## Rb2Ag(CN)2 in P-1
r2SCAN results
formation enthalpy: -0.09 eV atom⁻¹

## N4H9I3 in R3m
r2SCAN+D4 results
formation enthalpy: -0.10 eV atom⁻¹